Computed values

When the (0001) face of iron cobalt germanide Fe4CoGe2 (R-3m) is calculated with r2SCAN meta-GGA (remark: on (0001), nearest to Co), the DFT-r2SCAN reaction barrier for NH3 dissociation from the adsorbed molecular precursor is 1.49 eV, the activation barrier Ea for dissociative adsorption of NH3(g) calculated with the r2SCAN functional is 0.57 eV, the r2SCAN energy of NH3 fragments coadsorbed on neighboring sites is 0.25 eV and the r2SCAN transition-state energy for NH3 dissociation is 0.569 eV.

We ran r2SCAN meta-GGA on the (100) face of titanium niobium germanide Ti5Nb5Ge6 (Amm2) (remark: on the first side of (100), next to Nb) and found that its DFT-r2SCAN reaction barrier for NH3 dissociation from the adsorbed molecular precursor is 0.55 eV and its r2SCAN transition-state energy for NH3 dissociation is -0.559 eV.

We ran r2SCAN meta-GGA on the (20-1) face of gallium titanium oxide Ga2Ti7O6 (C2/m) (remark: on the O side of (20−1), next to Ti) and found that its DFT-r2SCAN reaction barrier for NH3 dissociation from the adsorbed molecular precursor is 0.55 eV, its r2SCAN energy of NH3 fragments coadsorbed on neighboring sites is -2.55 eV and its r2SCAN transition-state energy for NH3 dissociation is -0.494 eV.

We ran r2SCAN meta-GGA on the (001) face of zirconium molybdenum nitride ZrMoN (P4/nmm) (remark: on (001), nearest to N and Zr) and found that its DFT-r2SCAN reaction barrier for NH3 dissociation from the adsorbed molecular precursor is 0.89 eV, its activation barrier Ea for dissociative adsorption of NH3(g) calculated with the r2SCAN functional is 0.15 eV, its r2SCAN energy of NH3 fragments coadsorbed on neighboring sites is 0.07 eV and its r2SCAN transition-state energy for NH3 dissociation is 0.149 eV.